Q: What does r2SCAN give for Sc2Y3BN6 in Cm, no. 8 (remark: doubtful)?
A: The harmonic average of the effective mass of holes over crystal directions is 0.641 m_0.

Q: What does r2SCAN give for delafossite TaCuN2?
A: The harmonic average of the effective mass of holes over crystal directions is 0.349 m_0.

Task: estimate the LDA result for WGa3Sc3O12 in R3, no. 146 (remark: doubtful).
Answer: harmonic average of the effective mass of holes over crystal directions 2.586 m_0

Q: What does PBEsol give for CdGeO3 in R-3c, no. 167 (-2% biaxial strain in the (0001) plane)?
A: The harmonic average of the effective mass of holes over crystal directions is 1.763 m_0, the strain-induced change in total energy is 12.55 meV per atom and the average in-plane stress (tensile positive) is -9.631 GPa.

Task: estimate the r2SCAN result for Al3GaN4 in P-43m, no. 215 (+5.4% shear strain between [001] and [110]).
Answer: harmonic average of the effective mass of holes over crystal directions 0.683 m_0, strain-induced change in total energy 18.05 meV per atom and τ 10.07 GPa

Q: What does r2SCAN+rVV10 give for MoW3S4Se4 in Pm, no. 6 (+1.5% uniaxial strain along [010], other dimensions held)?
A: The harmonic average of the effective mass of holes over crystal directions is 0.711 m_0.

Q: What does PBEsol give for MoW2O9 in Cmmm, no. 65 (+2% biaxial strain in the (001) plane, other dimensions held) (remark: doubtful: the gap is so narrow that the bands may be inverted)?
A: The harmonic average of the effective mass of holes over crystal directions is 1.891 m_0.

Q: What does PBEsol give for Ti2SnSrO6 in P4/mmm, no. 123 (at 2 GPa) (remark: doubtful)?
A: The harmonic average of the effective mass of holes over crystal directions is 0.793 m_0.

Task: estimate the r2SCAN result for an isolated sheet of GaInS2 (+1% biaxial strain in its plane) (remark: doubtful).
Answer: harmonic average of the effective mass of holes over crystal directions 2.966 m_0

Q: What does optB88-vdW give for TaYBr7Cl in P1, no. 1 (+2.4% biaxial strain in the (100) plane, other dimensions held) (remark: doubtful)?
A: The harmonic average of the effective mass of holes over crystal directions is 1.800 m_0.

Task: estimate the r2SCAN result for 3C-GeC.
Answer: harmonic average of the effective mass of holes over crystal directions 0.325 m_0, shear modulus (VRH average) 159.5 GPa, E_VRH 372.5 GPa, elastic modulus C12 111.4 GPa and elastic modulus C44 200.6 GPa

Task: estimate the r2SCAN result for AlIn2P2As in P3m1, no. 156 (+3% biaxial strain in the (0001) plane, other dimensions held).
Answer: harmonic average of the effective mass of holes over crystal directions 0.195 m_0